Simulation summary

SiO₂ with the ATS framework at 365 K and 8 bar, CF4 alone by VASP (rev-vdW-DF2) → activation barrier for intracrystalline diffusion 1.62 RT